First-principles data

DFT (r2SCAN) run on Sn2Mg3Sr in C2/m finished: mean Bader charge on strontium atoms = 1.41 e, mean Bader charge on magnesium atoms = 1.29 e, mean Bader charge on tin atoms = -2.63 e
DFT (r2SCAN) run on ZnNi5Fe6 in Cmmm finished: mean Bader charge on iron atoms = 0.28 e, mean Bader charge on nickel atoms = -0.33 e, mean Bader charge on zinc atoms = -0.04 e
r2SCAN+rVV10 run on CuCaRb2Cl5 in Cmc2_1 finished: mean Bader charge on rubidium atoms = 0.86 e, mean Bader charge on calcium atoms = 1.59 e, mean Bader charge on copper atoms = 0.61 e, mean Bader charge on chlorine atoms = -0.78 e
r2SCAN+rVV10 run on C13H14Cl2N2O2RuS in P-1 finished: mean Bader charge on nitrogen atoms = -0.57 e, mean Bader charge on hydrogen atoms = 0.09 e, mean Bader charge on ruthenium atoms = 1.44 e, mean Bader charge on carbon atoms = 0.02 e, mean Bader charge on oxygen atoms = -0.83 e, mean Bader charge on sulfur atoms = 1.20 e